Computed values

[DFT (LDA)] Sn2Ge3CSi4 in Cm: density of states within about 0.4 eV of the Fermi level = 0.113 states/eV per atom
[DFT-PBEsol] Ti2N2ClBr, neutral Ti vacancy (site 2 of 2) in a sheet, 24-atom cell (remark: doubtful: the moment doesn't fit the electron count, so bands are partly filled on this k-mesh): calculated widest gap near the Fermi level = 0.822 eV, calculated gap between filled and empty levels = 0.000 eV